reduced-density amorphous InGaZnO₄ (ρ = 4.75 g cm⁻³), O atom (bonded to 1 In and 2 Ga at 1.84 to 2.25 Å), defect-free, quenched sample 3 by LAK on r2SCAN geometries (remark: such values missed their lab check; a learned potential made the glass) → ¹⁷O QCC (C_Q) 4.92 MHz